Simulation summary

formula; system; method; remark; result
Ba-Ta co-doped m-ZrO₂ (P21/c), 6.25 cat% Ba and 12.5 cat% Ta; stress-free, one quasi-random Zr26Ta4Ba2O64 cell; r2SCAN+rVV10; -; "mean static k value at fixed strain 22.8; minimum principal value of the static relative permittivity tensor at fixed strain 17.9; ε_2^S (static, ε_1^S ≤ ε_2^S ≤ ε_3^S, principal values) 24.6; maximum principal static dielectric constant, strain-clamped 26.1"
SrHfO₃ (perovskite) with 2 K_Sr and 1 O-site vacancy per 8 f.u.; lowest arrangement found, stress-free, space group Pm, pseudocubic axes a ≤ b ≤ c, single domain at 0 K and fixed strain; GGA-PBEsol; the same calculation in r2SCAN+rVV10 missed its lab check; "mean zero-frequency dielectric permittivity ε(0) 28.4; static relative permittivity along the a axis 29.9; static permittivity in the b direction 27.5; ε_c(0) 27.9"
perovskite SrZrO₃ supercell of 8 formula units with 2 Sr replaced by Y and another 1 Sr removed; lowest arrangement found, stress-free, space group Pm, pseudocubic axes a ≤ b ≤ c, single domain at 0 K and fixed strain; GGA-PBEsol; "the same calculation in r2SCAN+rVV10 missed its lab check; the cell is polar, so this may be a frozen ferroelectric's response"; "mean zero-frequency dielectric permittivity ε(0) 30.3; static relative permittivity along the a axis 33.9; static permittivity in the b direction 29.6; ε_c(0) 27.5"
polar orthorhombic (Pca21) Hf0.5Zr0.5O2 with Ag on 6.25% of the cation sites and compensating vacancies on 4.69% of the O sites; stress-free, one quasi-random Hf15Zr15Ag2O61 cell; DFT-LDA; -; "mean static k value at fixed strain 26.2; static k value along the long a-axis at fixed strain 20.6; static dielectric tensor component ε_22 at constant strain 25.0; static dielectric constant along the polar c axis at fixed strain 33.0"
Pca2₁ ZrO₂ with 12.5% Ga on cation sites, compensated by vacancies on 3.12% of O sites; (111) film at 0% biaxial strain, one quasi-random Zr28Ga4O62 cell; r2SCAN+rVV10; "not checked against measurements; the polar phase is strongly distorted"; "mean static k value at fixed strain 32.0; out-of-plane static relative permittivity of the film, strain-clamped 38.7; tr(ε_∞)/3 4.87; static k value along the long a-axis at fixed strain 20.5; static dielectric tensor component ε_22 at constant strain 30.5; static dielectric constant along the polar c axis at fixed strain 45.1"
tetragonal (P42/nmc) Hf0.5Zr0.5O2 with Al on 6.25% of the cation sites and F on 3.12% of the anion sites; stress-free, one quasi-random Hf15Zr15Al2O62F2 cell; HSE; "the same calculation in r2SCAN+rVV10 missed its lab check; the tetragonal cell is distorted, and is tetragonal only on average"; "mean static k value at fixed strain 43.8; minimum principal value of the static relative permittivity tensor at fixed strain 18.6; ε_2^S (static, ε_1^S ≤ ε_2^S ≤ ε_3^S, principal values) 51.1; maximum principal static dielectric constant, strain-clamped 61.6"
perovskite BaZrO3 with 2 Hf for Zr in 8 formula units; one quasi-random cell, stress-free, space group Cmcm, pseudocubic axes a ≤ b ≤ c, single domain at 0 K and fixed strain; DFT-LDA; "the same calculation in r2SCAN+rVV10 missed its lab check; its symmetry isn't settled"; "mean zero-frequency dielectric permittivity ε(0) 46.6; static relative permittivity along the a axis 47.6; static permittivity in the b direction 46.1; ε_c(0) 46.1"
polar orthorhombic (Pca21) ZrO₂ with N on 3.12% of the anion sites and Cl on 3.12% of the anion sites; stress-free, Zr32O60N2Cl2 cell; DFT-LDA; -; "mean static k value at fixed strain 25.1; static k value along the long a-axis at fixed strain 22.0; static dielectric tensor component ε_22 at constant strain 26.7; static dielectric constant along the polar c axis at fixed strain 26.6"
polar orthorhombic (Pca21) Hf0.5Zr0.5O2 with Zn on 3.12% of the cation sites and W on 3.12% of the cation sites; stress-free, one quasi-random Hf15Zr15ZnWO64 cell; r2SCAN+rVV10; -; "mean static k value at fixed strain 23.9; static k value along the long a-axis at fixed strain 20.8; static dielectric tensor component ε_22 at constant strain 25.7; static dielectric constant along the polar c axis at fixed strain 25.2"
FE-phase HfO₂ (Pca21) with [La] = 6.25% of cation sites, compensating [V_O] = 1.56% of O sites and the dopants filling consecutive cation c-planes one by one; stress-free, Hf30La2O63 cell; HSE; -; "mean static k value at fixed strain 21.9; static k value along the long a-axis at fixed strain 19.3; static dielectric tensor component ε_22 at constant strain 23.0; static dielectric constant along the polar c axis at fixed strain 23.2"
tetragonal (P42/nmc) ZrO2 with Y on 3.12% of the cation sites and H on 1.56% of the anion sites; stress-free, one quasi-random Zr31YO63H cell; HSE; the same calculation in r2SCAN+rVV10 missed its lab check; "mean static k value at fixed strain 51.6; minimum principal value of the static relative permittivity tensor at fixed strain 18.7; ε_2^S (static, ε_1^S ≤ ε_2^S ≤ ε_3^S, principal values) 68.0; maximum principal static dielectric constant, strain-clamped 68.1"
6.25 cat.% Y-doped HfO₂ in the m-phase (P21/c) with 1.56% of its O sites vacant for charge balance and the dopants progressively filling adjoining cation layers perpendicular to the b direction of the ferroelectric cell; stress-free, Hf30Y2O63 cell; DFT-LDA; -; "mean static k value at fixed strain 17.3; minimum principal value of the static relative permittivity tensor at fixed strain 14.3; ε_2^S (static, ε_1^S ≤ ε_2^S ≤ ε_3^S, principal values) 18.0; maximum principal static dielectric constant, strain-clamped 19.5"